Calculated properties

Compound, Symmetry, Case, Method, Displacement d_max of the most displaced host atom [Å]
VSnS3Te, P3m1, "point defect S_i×, 24 atoms per supercell", r2SCAN+D3(BJ), 0.434